Formula	Symmetry	System	Theory	Mean Au 4f7/2 core-level shift due to screening [eV]
Au4Pb	I4/m	element: Au	r2SCAN	0.10